DFT results

SrReF<sub>6</sub> in R-3m, rhombohedral
functional: HSE06
remark: doubtful: two programs disagree under PBEsol
electron band mass: 4.55 m0

Ba<sub>2</sub>AgAl in R3m, rhombohedral
functional: PBEsol
calculated density: 4.251 g/cm3
average nearest-neighbour interatomic distance: 3.073 Å
unit cell dimension a: 4.710 Å
c-axis length: 24.98 Å
mean Ag-site bond distance (CN = 3): 2.719 Å

NbW<sub>5</sub>Mo<sub>2</sub> in P4<sub>2</sub>/mmc, tetragonal
functional: PET-OMat-S (machine-learned potential)
atomic volume: 16.3 Å³ per atom

MoAg in Pmma, orthorhombic
functional: EAM (force field)
remark: without LO-TO splitting
maximum zone-center phonon frequency (no LO-TO splitting): 187 cm^-1

AgBC<sub>4</sub>N<sub>4</sub> (silver tetracyanoborate) in P-43m, cubic, at 6 GPa
functional: GLLB-SC
remark: doubtful: the differences between the cells may be largely numerical noise or rounding
electron band mass: 2.75 m0

GeSeTe in Immm, orthorhombic
functional: r2SCAN+D3(BJ)
E<sub>form</sub>: -0.11 eV per atom

Ce3Co2Zn2 in C2/m, on the lattice of La3Co2Zn2
functional: PBEsol
remark: doubtful
density of states N(E) averaged over approximately E<sub>F</sub> ± 0.2 eV: 2.203 states/eV per atom

Ir<sub>5</sub>Co<sub>7</sub> in P3m1, trigonal
functional: LDA
remark: not the ground state; doubtful: it includes the strain energy of another functional's geometry
E<sub>form</sub>: 0.08 eV per atom

ordered Cd<sub>0.75</sub>Zn<sub>0.25</sub> in Fm-3m, cubic
functional: AM05
calculated bandgap energy: 0.00 eV

VPt<sub>3</sub> in Pm-3m, cubic, at 3 GPa
functional: LDA
remark: doubtful
mean Fermi speed: 2.503 10⁵ m/s

CsScZnF<sub>6</sub> in P312, trigonal
functional: PET-MAD-S 1.6+D3(BJ) (machine-learned potential)
E<sub>form</sub>: -3.48 eV per atom

Mg<sub>2</sub>Ir<sub>2</sub>Ga<sub>3</sub> in C2/m, monoclinic
functional: r2SCAN
unit cell dimension a: 9.492 Å
lattice parameter b: 3.872 Å
c-axis length: 6.883 Å
calculated density: 9.042 g/cm3
average nearest-neighbour interatomic distance: 2.563 Å
cell angle beta (conventional cell): 111.2 deg